{"compound": "NbCr3Ga2C2", "space_group": "P3m1", "method": "DFT (r2SCAN)", "resistivity times mean free path along worst axis [×10⁻¹⁶ Ω m²]": 227, "spin polarisation of current [%]": -8}
{"compound": "TaCuBaS4", "space_group": "P21/m", "method": "r²SCAN+rVV10 shifted to the HSE06 gap", "refractive index at 589 nm (at 34° from c)": 2.57, "refractive index at 589 nm (along b)": 2.59, "refractive index at 589 nm (at 17° from a)": 2.82}
{"compound": "HfNb6Mo2", "space_group": "C2/m", "method": "DFT (r2SCAN)", "states at the Fermi level [per eV per atom]": 1.07}
{"compound": "KAgYBr6", "space_group": "C2", "method": "r²SCAN+rVV10", "electron effective mass [m_e]": 7.00}
{"compound": "La3MgAlS7", "space_group": "P63", "method": "DFT (r2SCAN)", "quadrupole coupling size (Mg) [MHz]": 0.428, "highest NQR line (Mg) [MHz]": 0.128, "field gradient Vzz (Al) [×10²¹ V/m²]": -0.42, "field gradient's asymmetry (Al)": 0.00, "quadrupole coupling size (Al) [MHz]": 1.50, "highest NQR line (Al) [MHz]": 0.449}
{"compound": "NbTiSi", "space_group": "Pnma", "method": "DFT (r2SCAN)", "volume [Å³/atom]": 16.3}
{"compound": "C2H10ClN2O2P", "space_group": "P21", "method": "r²SCAN+rVV10", "nearest neighbours (H–N) [Å]": 1.04, "nearest neighbours (C–H) [Å]": 1.09, "nearest neighbours (P–O) [Å]": 1.50, "nearest neighbours (H–Cl) [Å]": 2.17}
{"compound": "Ra3Na4P4", "space_group": "Immm", "method": "r²SCAN+rVV10", "hole mass (along b) [m_e]": 0.36, "hole mass (along a) [m_e]": 0.87, "hole mass (along c) [m_e]": 4.3}
{"compound": "GdLi3P2", "space_group": "P-3m1", "method": "DFT (r2SCAN)", "energy above hull [meV/atom]": 0.0, "cohesive energy [eV/atom]": 3.72, "density [g/cm³]": 4.05}
{"compound": "NiFeTi2", "space_group": "Fm-3m", "method": "DFT (r2SCAN)", "plasma frequency [eV]": 4.44, "rms Fermi velocity [×10⁵ m/s]": 3.01, "resistivity times mean free path [×10⁻¹⁶ Ω m²]": 8.31, "spin polarisation of current [%]": 32}
{"compound": "ZnPd4Sc3", "space_group": "R-3m", "method": "DFT (r2SCAN)", "colour CIELAB (L*)": 70, "colour CIELAB (a*)": 3, "colour CIELAB (b*)": 17, "colour CIELAB (C*)": 18}
{"compound": "TiAg3S4", "space_group": "P-43m", "method": "r²SCAN+rVV10", "mean Bader basin volume (Ag) [Å³]": 22.8, "mean Bader basin volume (Ti) [Å³]": 9.6, "mean Bader basin volume (S) [Å³]": 31.1}
{"compound": "Pa2H2Te3", "space_group": "Immm", "method": "DFT (r2SCAN)", "sizes of spin moments (with spin-orbit coupling, Pa) [μB]": 0.63, "net spin moment (with spin-orbit coupling) [μB per formula unit]": 1.80}
{"compound": "PbYb2", "space_group": "P63/mmc", "method": "DFT (r2SCAN)", "states at the Fermi level [per eV per atom]": 0.58}
{"compound": "CrGeON", "space_group": "P4/mmm", "method": "DFT (r2SCAN)", "quadrupole coupling size (Ge) [MHz]": 32.7, "highest NQR line (Ge) [MHz]": 5.44, "field gradient Vzz (O) [×10²¹ V/m²]": 1.77, "field gradient's asymmetry (O)": 0.00, "quadrupole coupling size (O) [MHz]": 1.09, "highest NQR line (O) [MHz]": 0.328}
{"compound": "CsAmS2O8", "space_group": "P-3", "method": "DFT (r2SCAN)", "electrons per atom (filled shells, S 3p)": 1.2, "band centre from the valence band top (filled shells, S 3p) [eV]": -7.61, "electrons per atom (filled shells, O 2p)": 4.8, "band centre from the valence band top (filled shells, O 2p) [eV]": -4.28}
{"compound": "Zn7Ni2Ba2", "space_group": "P-1", "method": "DFT (r2SCAN)", "mean Bader charge (Ba) [e]": 1.19, "mean Bader charge (Ni) [e]": -0.52, "mean Bader charge (Zn) [e]": -0.19}
{"compound": "Ir4Ni2Co3", "space_group": "C2/m", "method": "DFT (r2SCAN)", "magnetic moment [μB/atom]": 1.03}
{"compound": "YRh3Ga2", "space_group": "P6/mmm", "method": "DFT (r2SCAN)", "shear modulus [GPa]": 81.4, "Young's modulus [GPa]": 209, "Poisson ratio": 0.29, "density [g/cm³]": 8.83, "hydrostatic bulk modulus [GPa]": 160, "universal anisotropy index": 0.06}
{"compound": "Zn6NbZr", "space_group": "P4/mmm", "method": "DFT (r2SCAN)", "formation energy [eV/atom]": -0.24}
{"compound": "WIn2O6", "space_group": "P42/mnm", "method": "DFT (r2SCAN)", "electron density of states mass [m_e]": 0.69, "effective density of conduction states at 300 K [per cm³]": 1.4e+19, "distance to the next conduction band [eV]": 1.27, "hole mass [m_e]": 2.2, "hole density of states mass [m_e]": 2.1, "effective density of valence states at 300 K [per cm³]": 7.5e+19}
{"compound": "Pt4PbSr4O11", "space_group": "P-1", "method": "DFT (r2SCAN)", "nearest neighbours (Pt–O) [Å]": 1.98, "nearest neighbours (Pb–O) [Å]": 2.23, "nearest neighbours (Sr–O) [Å]": 2.53}
{"compound": "LaCrMoO6", "space_group": "P-31c", "method": "r²SCAN+U", "electrons per atom (filled shells, La 5d)": 1.0, "band centre from the valence band top (filled shells, La 5d) [eV]": -3.95, "electrons per atom (filled shells, La 4f)": 0.2, "band centre from the valence band top (filled shells, La 4f) [eV]": -2.80, "electrons per atom (filled shells, Cr 3d)": 4.1, "band centre from the valence band top (filled shells, Cr 3d) [eV]": -2.15}
{"compound": "K3MnSc3Se8", "space_group": "R-3m", "method": "r²SCAN+rVV10", "nearest neighbours (Mn–Se) [Å]": 2.57, "nearest neighbours (Sc–Se) [Å]": 2.70, "nearest neighbours (K–Se) [Å]": 3.22}